DFT results

Indium at the hafnium position adjacent to copper in an interstitial position (In(Hf)–Cu(i)) in monoclinic HfO2 (P21/c) (charge +1, spin 1/2, about C1 symmetry, nucleus: Hf with 7 O at 2.05 to 2.22 Å and 1 Cu at 2.58 Å, 2.58 Å from the atom with the most spin) was studied in DFT-HSE06 (remark: hardly checked against measurements for such a metal; the isotropic part lacks core polarization), where its isotropic ¹⁷⁷Hf hyperfine coupling a equals -5.18 MHz and its axial ¹⁷⁷Hf hyperfine coupling b (A∥ = a + 2b) equals -0.29 MHz.